Computed values

Calculations on B2CoMn (P21/m) with DFT-PBEsol yield a ⟨dNN⟩ (Mn site, 7-fold coordination) of 2.131 angstrom.